Simulation summary

MgZrRhGa [No. 216] was studied in r2SCAN, where its ε_2 at 3 eV excluding the intraband (Drude) term equals 14 and its ε_2 at 5 eV excluding the intraband (Drude) term equals 8.0.
Within r2SCAN, SrCu3Ga [No. 74] is found to have an ε_2 at 3 eV excluding the intraband (Drude) term of 6.6 and an ε_2 at 5 eV excluding the intraband (Drude) term of 4.8.
YMg2Pd3 [P4/mmm] was studied in r2SCAN, where its ε_2 at 0.5 eV excluding the intraband (Drude) term equals 68, its ε_2 at 0.75 eV excluding the intraband (Drude) term equals 36, its ε_2 at 1 eV excluding the intraband (Drude) term equals 22, its ε_2 at 1.25 eV excluding the intraband (Drude) term equals 14, its ε_2 at 1.5 eV excluding the intraband (Drude) term equals 8.9 and its ε_2 at 2 eV excluding the intraband (Drude) term equals 8.6.
Within r2SCAN, La2MgAg3Ga4 [No. 115] is found to have an ε_2 at 3 eV excluding the intraband (Drude) term of 11 and an ε_2 at 5 eV excluding the intraband (Drude) term of 6.9.
Zr2Rh5Sn [No. 55] was studied in r2SCAN, where its ε_2 at 3 eV excluding the intraband (Drude) term equals 25 and its ε_2 at 5 eV excluding the intraband (Drude) term equals 11.
Within r2SCAN, Ba2Pd4ZnIn3 [No. 115] is found to have an ε_2 at 3 eV excluding the intraband (Drude) term of 6.7 and an ε_2 at 5 eV excluding the intraband (Drude) term of 3.8.
W2Ru3Os3 [No. 6] was studied in r2SCAN, where its ε_2 at 0.5 eV excluding the intraband (Drude) term equals 110, its ε_2 at 0.75 eV excluding the intraband (Drude) term equals 50, its ε_2 at 1 eV excluding the intraband (Drude) term equals 37, its ε_2 at 1.25 eV excluding the intraband (Drude) term equals 37, its ε_2 at 1.5 eV excluding the intraband (Drude) term equals 33 and its ε_2 at 2 eV excluding the intraband (Drude) term equals 26.
Within r2SCAN, Pd2CuAu2 [C2/m] is found to have an ε_2 at 3 eV excluding the intraband (Drude) term of 10 and an ε_2 at 5 eV excluding the intraband (Drude) term of 5.2.
BaRh4B4 [No. 86] was studied in r2SCAN, where its ε_2 at 0.5 eV excluding the intraband (Drude) term equals 22, its ε_2 at 0.75 eV excluding the intraband (Drude) term equals 29, its ε_2 at 1 eV excluding the intraband (Drude) term equals 26, its ε_2 at 1.25 eV excluding the intraband (Drude) term equals 22, its ε_2 at 1.5 eV excluding the intraband (Drude) term equals 22 and its ε_2 at 2 eV excluding the intraband (Drude) term equals 20.
TmFe4B [No. 191] was studied in r2SCAN, where its ε_2 at 0.5 eV excluding the intraband (Drude) term equals 61, its ε_2 at 0.75 eV excluding the intraband (Drude) term equals 42, its ε_2 at 1 eV excluding the intraband (Drude) term equals 39, its ε_2 at 1.25 eV excluding the intraband (Drude) term equals 35, its ε_2 at 1.5 eV excluding the intraband (Drude) term equals 29 and its ε_2 at 2 eV excluding the intraband (Drude) term equals 22.
Within r2SCAN, Mg2Pd4AuBi [R-3m] is found to have an ε_2 at 3 eV excluding the intraband (Drude) term of 9.7 and an ε_2 at 5 eV excluding the intraband (Drude) term of 6.6.
Within r2SCAN, Y2Mg3Ni2 [C2/m] is found to have an ε_2 at 0.5 eV excluding the intraband (Drude) term of 94, an ε_2 at 0.75 eV excluding the intraband (Drude) term of 56, an ε_2 at 1 eV excluding the intraband (Drude) term of 36, an ε_2 at 1.25 eV excluding the intraband (Drude) term of 24, an ε_2 at 1.5 eV excluding the intraband (Drude) term of 20 and an ε_2 at 2 eV excluding the intraband (Drude) term of 13.
TaMnRuGa [No. 216] was studied in r2SCAN, where its ε_2 at 3 eV excluding the intraband (Drude) term equals 17 and its ε_2 at 5 eV excluding the intraband (Drude) term equals 13.
Sc5IrZn4 [No. 123] was studied in r2SCAN, where its ε_2 at 0.5 eV excluding the intraband (Drude) term equals 15, its ε_2 at 0.75 eV excluding the intraband (Drude) term equals 7.2, its ε_2 at 1 eV excluding the intraband (Drude) term equals 7.7, its ε_2 at 1.25 eV excluding the intraband (Drude) term equals 13, its ε_2 at 1.5 eV excluding the intraband (Drude) term equals 20 and its ε_2 at 2 eV excluding the intraband (Drude) term equals 15.
Within r2SCAN, Y2Pd4CuGa3 [P-4m2] is found to have an ε_2 at 3 eV excluding the intraband (Drude) term of 8.4 and an ε_2 at 5 eV excluding the intraband (Drude) term of 6.1.
SrRh6Ge4 [No. 187] was studied in r2SCAN, where its ε_2 at 3 eV excluding the intraband (Drude) term equals 14 and its ε_2 at 5 eV excluding the intraband (Drude) term equals 7.8.
CaLaAuSi3 [Fmmm] was studied in r2SCAN, where its ε_2 at 0.5 eV excluding the intraband (Drude) term equals 30, its ε_2 at 0.75 eV excluding the intraband (Drude) term equals 18, its ε_2 at 1 eV excluding the intraband (Drude) term equals 15, its ε_2 at 1.25 eV excluding the intraband (Drude) term equals 12, its ε_2 at 1.5 eV excluding the intraband (Drude) term equals 16 and its ε_2 at 2 eV excluding the intraband (Drude) term equals 15.
Within r2SCAN, YAu9Zn3 [C2/m] is found to have an ε_2 at 3 eV excluding the intraband (Drude) term of 7.5 and an ε_2 at 5 eV excluding the intraband (Drude) term of 5.1.
Within r2SCAN, Mg14SiBi [No. 187] is found to have an ε_2 at 3 eV excluding the intraband (Drude) term of 6.1 and an ε_2 at 5 eV excluding the intraband (Drude) term of 1.2.
Y3Au2Al7 [No. 166] was studied in r2SCAN, where its ε_2 at 0.5 eV excluding the intraband (Drude) term equals 46, its ε_2 at 0.75 eV excluding the intraband (Drude) term equals 24, its ε_2 at 1 eV excluding the intraband (Drude) term equals 26, its ε_2 at 1.25 eV excluding the intraband (Drude) term equals 31, its ε_2 at 1.5 eV excluding the intraband (Drude) term equals 38 and its ε_2 at 2 eV excluding the intraband (Drude) term equals 27.
La2MgZn4In3 [No. 115] was studied in r2SCAN, where its ε_2 at 3 eV excluding the intraband (Drude) term equals 14 and its ε_2 at 5 eV excluding the intraband (Drude) term equals 6.0.
Sr2RuRh3Si4 [No. 115] was studied in r2SCAN, where its ε_2 at 0.5 eV excluding the intraband (Drude) term equals 30, its ε_2 at 0.75 eV excluding the intraband (Drude) term equals 25, its ε_2 at 1 eV excluding the intraband (Drude) term equals 20, its ε_2 at 1.25 eV excluding the intraband (Drude) term equals 16, its ε_2 at 1.5 eV excluding the intraband (Drude) term equals 17 and its ε_2 at 2 eV excluding the intraband (Drude) term equals 14.
Within r2SCAN, Ti8Zn2C3N3 [No. 164] is found to have an ε_2 at 3 eV excluding the intraband (Drude) term of 13 and an ε_2 at 5 eV excluding the intraband (Drude) term of 11.
Within r²SCAN+rVV10, Ba2PdCuSb2 [P-6m2] is found to have an ε_2 at 3 eV excluding the intraband (Drude) term of 6.1 and an ε_2 at 5 eV excluding the intraband (Drude) term of 6.7.
LaScCu10 [No. 47] was studied in r2SCAN, where its ε_2 at 3 eV excluding the intraband (Drude) term equals 12 and its ε_2 at 5 eV excluding the intraband (Drude) term equals 6.3.
Within r2SCAN, Co2HfIn [No. 225] is found to have an ε_2 at 0.5 eV excluding the intraband (Drude) term of 20, an ε_2 at 0.75 eV excluding the intraband (Drude) term of 18, an ε_2 at 1 eV excluding the intraband (Drude) term of 19, an ε_2 at 1.25 eV excluding the intraband (Drude) term of 17, an ε_2 at 1.5 eV excluding the intraband (Drude) term of 15 and an ε_2 at 2 eV excluding the intraband (Drude) term of 17.
BaNb4O6 [No. 123] was studied in r2SCAN, where its ε_2 at 0.5 eV excluding the intraband (Drude) term equals 5.9, its ε_2 at 0.75 eV excluding the intraband (Drude) term equals 4.9, its ε_2 at 1 eV excluding the intraband (Drude) term equals 5.3, its ε_2 at 1.25 eV excluding the intraband (Drude) term equals 9.4, its ε_2 at 1.5 eV excluding the intraband (Drude) term equals 10 and its ε_2 at 2 eV excluding the intraband (Drude) term equals 14.
Within r2SCAN, PtCuAg2 [No. 25] is found to have an ε_2 at 0.5 eV excluding the intraband (Drude) term of 42, an ε_2 at 0.75 eV excluding the intraband (Drude) term of 37, an ε_2 at 1 eV excluding the intraband (Drude) term of 28, an ε_2 at 1.25 eV excluding the intraband (Drude) term of 22, an ε_2 at 1.5 eV excluding the intraband (Drude) term of 18 and an ε_2 at 2 eV excluding the intraband (Drude) term of 17.
ZrTaNb4 [No. 12] was studied in r2SCAN, where its ε_2 at 0.5 eV excluding the intraband (Drude) term equals 105, its ε_2 at 0.75 eV excluding the intraband (Drude) term equals 55, its ε_2 at 1 eV excluding the intraband (Drude) term equals 34, its ε_2 at 1.25 eV excluding the intraband (Drude) term equals 21, its ε_2 at 1.5 eV excluding the intraband (Drude) term equals 18 and its ε_2 at 2 eV excluding the intraband (Drude) term equals 14.
Within r2SCAN, BaIr2GeP [I4mm] is found to have an ε_2 at 3 eV excluding the intraband (Drude) term of 10 and an ε_2 at 5 eV excluding the intraband (Drude) term of 8.1.
Within r2SCAN, NdB6 [No. 221] is found to have an ε_2 at 3 eV excluding the intraband (Drude) term of 5.4 and an ε_2 at 5 eV excluding the intraband (Drude) term of 9.0.
Within r2SCAN, PdRh2Te4 [C2/m] is found to have an ε_2 at 0.5 eV excluding the intraband (Drude) term of 42, an ε_2 at 0.75 eV excluding the intraband (Drude) term of 33, an ε_2 at 1 eV excluding the intraband (Drude) term of 29, an ε_2 at 1.25 eV excluding the intraband (Drude) term of 31, an ε_2 at 1.5 eV excluding the intraband (Drude) term of 28 and an ε_2 at 2 eV excluding the intraband (Drude) term of 20.